Computed values

At the PET-MAD-S 1.6 (machine-learned potential) level, MgCdSi2As4 (space group Aem2) shows a bulk modulus of 58 GPa. According to SevenNet-0 (machine-learned potential), CoRuSc4 (space group P4/mmm) has a bulk modulus of 68 GPa.